[r2SCAN+rVV10] WMoSe2Te2 (P3m1), neutral W vacancy (site 1 of 2), 36-atom cell: avg. 1NN radial relaxation around the defect (+ outward, − inward) = -0.014 Å, largest displacement magnitude among host-lattice atoms = 0.186 Å
[r2SCAN] ordered Ge0.8125Si0.1875 (Cm), V_Ge⁰ center (site 12 of 13), 32-atom supercell, Ge-rich conditions (remark: doubtful: it includes the strain energy of another functional's geometry): ΔEf = 2.9 eV
[PBEsol] Tl3AsSe3 (R3m), (11-20) surface, 4.9 Å film: average nearest-neighbor distance = 2.655 Å, slab thickness d between the centres of the outermost atoms = 5.068 Å, shortest interatomic distance = 2.390 Å
[optB88-vdW] (001) intermetallic NbAl12 surface (Im-3), film 3.8 angstroms in thickness: DOS near EF (about ±0.2 eV) = 0.677 states/eV per atom
[rSCAN] YSc3In3N7 (yttrium scandium indium nitride) (R3m), O_N center (site 7 of 7), 4.76% O substitution (remark: doubtful: the moment doesn't fit the electron count, so bands are partly filled on this k-mesh): total magnetization of the cell = 0.624 Bohr magnetons, maximum local spin moment = 0.062 Bohr magnetons
[LDA] GeSi3 (P3m1): lattice parameter a = 3.843 Å, lattice constant c = 6.351 Å, density = 3.208 g/cm^3, average nearest-neighbor distance = 2.354 Å, shortest distance between non-H atoms = 2.349 Å
[PBE] TaMoS4, sheet: DOS near EF (about ±0.4 eV) = 0.425 states/eV per atom
[r2SCAN] WCr2P3 (tungsten chromium phosphide) (P-6m2), P_Cr⁰ center, supercell size: 24 atoms, reference: pure elements (remark: doubtful: it includes the strain energy of another functional's geometry): ΔEf = 3.7 eV
[PBEsol] (110) chalcopyrite cadmium tin phosphide surface, film 8.3 angstroms in thickness: EA = 4.4 eV; vs expt.: CdSnP2 (chalcopyrite, I-42d): electron affinity = 4.41 eV
[PBE] Ta2Nb2C3 (R3m), neutral Nb vacancy (6-fold site), 28-atom cell, from the pure elements: ΔEf = 4.9 eV
[r2SCAN] W2MoGe2Si4 (C2/m): formation enthalpy = -0.2 eV atom⁻¹
[PBEsol] Al3P2As (Imm2), (100) surface, 7.8 Å film: calculated min. direct gap = 1.482 eV
[PBEsol] rhombohedral LaOF (R-3m), (0001) surface, 6.7 Å film: EA = 1.4 eV
[PBEsol] (111) alpha-tin surface (Fd-3m), slab thickness 7.5 Å, H-passivated: IP = 4.7 eV
[PBE] SnSi2O6 (C222): calculated Eg = 3.3 eV
[PBE+D3(BJ)] ScSbSeTe2 (R3m), sheet, 1 layer (remark: doubtful): average electron effective mass = 0.58 m0